DFT results

rVV10 predicts that C4Cl3CoO4Ge in R3 (at 0.5 GPa) has a lowest optical-branch frequency at the BZ center (negative for an imaginary mode) of 63.34 1/cm. SevenNet-l3i5 (machine-learned potential) gives orthorhombic Co3 Ni1 Si4 Zr2 in C222, no. 21 a lowest optical-branch frequency at the BZ center (negative for an imaginary mode) of 95.37 1/cm. PET-OMAD-S (machine-learned potential) gives orthorhombic Al2 Ga3 Ti3 in Pmmm, no. 47 a lowest optical-branch frequency at the BZ center (negative for an imaginary mode) of 108.7 1/cm. vdW-DF2 predicts that LaH2I in R-3m has a lowest optical-branch frequency at the BZ center (negative for an imaginary mode) of 29.08 1/cm. GGA-PBEsol gives tetragonal Ag8 Ta1 in I4/mmm, no. 139 a lowest optical-branch frequency at the BZ center (negative for an imaginary mode) of 75.43 1/cm. MACE-MPA-0+D3(BJ) (machine-learned potential) gives monoclinic C8H10Se4 in P21, no. 4 a lowest optical-branch frequency at the BZ center (negative for an imaginary mode) of 19.98 1/cm. GGA-PBEsol gives rhombohedral F6 Pb1 Sr1 in R-3, no. 148 a lowest optical-branch frequency at the BZ center (negative for an imaginary mode) of 77.34 1/cm. rVV10 predicts that C2H12F6N6Ti in C2/m (at 2 GPa) has a lowest optical-branch frequency at the BZ center (negative for an imaginary mode) of 57.59 1/cm. MACE-MPA-0 (machine-learned potential) predicts that orthorhombic Al1 Au1 O2 in Pna21, no. 33 has a lowest optical-branch frequency at the BZ center (negative for an imaginary mode) of 54.54 1/cm. HSE06+D3(BJ) gives monoclinic C8H18N2O4 in C2/m, no. 12 (pressurized to 4.5 GPa) a lowest optical-branch frequency at the BZ center (negative for an imaginary mode) of -110.7 1/cm. MACE-MPA-0 (machine-learned potential) gives monoclinic Al2 Ga2 P1 Sb3 in C2, no. 5 a lowest optical-branch frequency at the BZ center (negative for an imaginary mode) of 68.46 1/cm. DFT-LDA predicts that tetragonal Co3 Mn4 Ni1 in P4/mmm, no. 123 has a lowest optical-branch frequency at the BZ center (negative for an imaginary mode) of 113.6 1/cm. MACE-MPA-0+D3(BJ) (machine-learned potential) predicts that monoclinic As2 O9 S2 in P21/c, no. 14 (pressurized to 1.5 GPa) has a lowest optical-branch frequency at the BZ center (negative for an imaginary mode) of 34.65 1/cm. PET-OMat-S (machine-learned potential) gives tetragonal Co4 Mo1 Ta5 in P4/mmm, no. 123 a lowest optical-branch frequency at the BZ center (negative for an imaginary mode) of 47.43 1/cm. HSE06+D3(BJ) gives triclinic C8H12O4 in P-1, no. 2 (pressurized to 6 GPa) a lowest optical-branch frequency at the BZ center (negative for an imaginary mode) of 101.8 1/cm. MACE-MPA-0 (machine-learned potential) predicts that Co7CuNi2 in P3m1 has a lowest optical-branch frequency at the BZ center (negative for an imaginary mode) of 44.01 1/cm. PET-OMat-S (machine-learned potential) predicts that rhombohedral Ag2 Co2 Cu3 in R3m, no. 160 has a lowest optical-branch frequency at the BZ center (negative for an imaginary mode) of 38.73 1/cm. SevenNet-l3i5 (machine-learned potential) gives monoclinic Ge2 Sc6 Sn1 Zn6 in C2/m, no. 12 a lowest optical-branch frequency at the BZ center (negative for an imaginary mode) of 39.63 1/cm. PET-OMAD-S+D3(BJ) (machine-learned potential) predicts that orthorhombic Cs2 Sr1 Te2 in Ibam, no. 72 has a lowest optical-branch frequency at the BZ center (negative for an imaginary mode) of 28.89 1/cm. SevenNet-l3i5 (machine-learned potential) predicts that orthorhombic Ni2 Sc7 Te2 in Imm2, no. 44 has a lowest optical-branch frequency at the BZ center (negative for an imaginary mode) of 53.20 1/cm. GFN1-xTB (tight binding) predicts that cubic Pd7 Ta1 in Fm-3m, no. 225 has a lowest optical-branch frequency at the BZ center (negative for an imaginary mode) of -58.52 1/cm. MACE-MPA-0 (machine-learned potential) gives an isolated sheet of Al1 Se1 (biaxial strain ε∥ = +2%) a lowest optical-branch frequency at the BZ center (negative for an imaginary mode) of 58.58 1/cm. MACE-MPA-0+D3(BJ) (machine-learned potential) gives monoclinic Cu1 Nb1 O3 in P21/c, no. 14 a lowest optical-branch frequency at the BZ center (negative for an imaginary mode) of 48.58 1/cm. GGA-PBEsol predicts that pyrite-type MgSe2 in Pa-3, no. 205 has a lowest optical-branch frequency at the BZ center (negative for an imaginary mode) of 71.12 1/cm, an average high-frequency dielectric constant of 7.827, an isotropically averaged refractive index n(λ → ∞) of 2.798 and a ne − no of 0.000.